Computed values

Si [Fd-3m], Pd on Si's site at the perfect 60° dislocation, Burgers vector 1/2⟨110⟩, line along ⟨110⟩, glide plane (111), core structure: glide set, with a 5/7 ring and its core atoms paired along the line, one defect per 15.4 Å of line
functional: r2SCAN meta-GGA
distance from Pd to its nearest atom (in the bulk, charge 0): 2.34 Å
Löwdin charge of Pd (in the bulk, charge 0): 0.38 e
relaxation volume (in the bulk, charge 0): -2.1 Å³

clean (0001) surface of β-Si3N4, surface N atom (bonded to H and 2 Si; 0.3 Å below the adsorbate-free surface's top heavy atom) beside reacted H2 (split into H (on N) and H (on Si)), adsorbed at a surface density of 0.67 × 10¹⁴ per cm²
functional: r²SCAN+rVV10
remark: the surface is metastable, as it has a lower form; other products may be lower
bond length N-H: 1.02 Å
shortest bond length N-Si: 1.67 Å
longest bond length N-Si: 1.77 Å